Simulation summary

Q: What does MS2 give for triclinic TlInAs2P4Se12 (space group P1, #1) (remark: doubtful: it includes the strain energy of another functional's geometry)?
A: The ΔE_mix vs. P21 TlAsP2Se6 and P21 InAsP2Se6 is 0.020 meV/atom.